We ran WC on the (001) surface of MoCo2 (space group Cmcm) (8.2 Å film) and found that its density of states within about 0.2 eV of the Fermi level is 1.302 states/eV per atom, its spin polarisation near the Fermi level is -19.71 % and its largest spin moment on one atom is 0.934 μB.
We ran PET-OMat-S (machine-learned potential) on a neutral P vacancy (V_P) (site 1 of 8) in ordered Ga0.875Al0.125P (space group R3m) (48-atom supercell, referenced to the pure elements) and found that its defect formation energy is 3.12 eV.
We ran PBEsol on the Sc-Co-In compound Sc3CoIn2 (space group P4/mmm) and found that its density of states within about 0.4 eV of the Fermi level is 0.611 states/eV per atom, its spin polarisation near the Fermi level is -5.10 % and its largest spin moment on one atom is 0.840 μB.
We ran r2SCAN on a neutral Co antisite on the Pt site (Co_Pt) in iron cobalt platinum boride (Fe2CoPtB2) (space group Fmm2) (36 atoms/cell) and found that its density of states within about 0.4 eV of the Fermi level is 0.551 states/eV per atom, its spin polarisation near the Fermi level is -54.48 %, its net spin moment of the cell is 39.93 μB and its largest spin moment on one atom is 2.685 μB.
We ran r2SCAN on Cu2CdSiS2Te2 (space group Fmm2) and found that its computed band gap is 0.64 eV.
When the (0 0 1) face of Mg-Au-Ag compound MgAuAg3 (space group Cmcm) (thickness t = 8.1 Å) is calculated with r2SCAN, the surface energy is 1.07 J/m².
We ran HISS on barium bismuth oxide (BaBi2O4) (space group R-3m) and found that its mean electron mass is 1.67 electron masses.
We ran r2SCAN on ordered Co6Hf0.5Ti0.5Si4 (space group P-6m2) and found that its energy of formation is -0.49 eV per atom.